Task: estimate the PBE result for PbTi₃ (space group Pm3̄m, No. 221).
Answer: magnetic moment per atom 0.00 Bohr magnetons per atom

Q: What does r2SCAN give for MgCaK₃SbO₆ (space group C2, No. 5)?
A: The magnetic moment per atom is 0.00 Bohr magnetons per atom.

Q: What does r2SCAN give for ordered Ba₀.₇₅Sr₀.₂₅O (space group Pm3̄m, No. 221)?
A: The volume per atom is 20.4 Å³ per atom.

Q: What does r²SCAN+rVV10 give for Pd3S4Cl2 (space group C2/m)?
A: The magnetic moment per atom is 0.00 Bohr magnetons per atom.